{"compound": "amorphous Si3N4 with 4.3 NH2 and 4.3 NH per nm²", "system": "MoCl5 adsorbed on a full inhibitor layer of benzoic acid (bound by PhCOOH + NH2* → C7H5O2* + NH3; 4.3 per nm²), 1.16 nm² cell", "method": "transition-state theory on HSE06-D3(BJ)//r2SCAN+rVV10", "remark": "not checked against measurements; its electronic state is in doubt; one patch of a glass that a learned potential made; the slab has a lower form; with estimated vibrations", "250 °C rate constant for desorption as the intact molecule, as log10(k/s⁻¹)": 12.5}
{"compound": "amorphous SiO2 with 4.1 OH per nm²", "system": "tetrakis(dimethylamido)zirconium adsorbed on a full inhibitor layer of (dimethylamino)trimethylsilane (bound by SiMe3(NMe2) + H* → SiC3H9* + C2H7N; 2.8 per nm²), less one molecule per cell,, 1.45 nm² cell", "method": "transition-state theory on rev-vdW-DF2//r2SCAN+rVV10", "remark": "not checked against measurements; one patch of a glass that a learned potential made; the slab has a lower form; with estimated vibrations", "150 °C rate constant for desorption as the intact molecule, as log10(k/s⁻¹)": 12.1}
{"compound": "bare Ru(0001) slab", "system": "(benzene)(1,3-cyclohexadiene)ruthenium adsorbed on a full inhibitor layer of (dimethylamino)trimethylsilane (bound by SiMe3(NMe2) → SiC5H14N* + ½ H2; 1.9 per nm²), surface cell area 1.57 nm²", "method": "transition-state theory on rev-vdW-DF2//r2SCAN+rVV10", "remark": "not checked against measurements; with estimated vibrations", "150 °C rate constant for desorption as the intact molecule, as log10(k/s⁻¹)": 12.8}
{"compound": "TiN (100), bare", "system": "tetrakis(dimethylamido)hafnium adsorbed on a full inhibitor layer of pyridine (bound by pyridine → C5H4N* + ½ H2; 4.5 per nm²), surface cell area 1.78 nm²", "method": "transition-state theory on r2SCAN+rVV10", "remark": "not checked against measurements; with estimated vibrations", "150 °C rate constant for desorption as the intact molecule, as log10(k/s⁻¹)": 12.3}